{"compound": "TaMo2O8", "space_group": "P-3m1", "method": "mTASK", "reflectance at 589 nm [%]": 3.510, "refractive index at 589 nm": 1.450, "extinction coefficient at 589 nm": 0.093, "refractive index at 193 nm": 2.023, "extinction coefficient at 193 nm": 1.067}